First-principles data

An O atom (neighbours Ga at 1.80 Å (which has 4 O), Zn at 1.95 Å (4 O), Ga at 1.95 Å (5 O)) in InGaZnO4 in a low-density amorphous state at 5.24 g/cm³ (pristine structure from quench run 2, 1 eV line broadening, absolute energy scale set by the measured peak of ZnO) was studied in r2SCAN with a full core hole (remark: not checked against measurements; a learned potential made the glass), where its peak cross-section of the O K-edge absorption (the only peak) equals 1.45 Mb.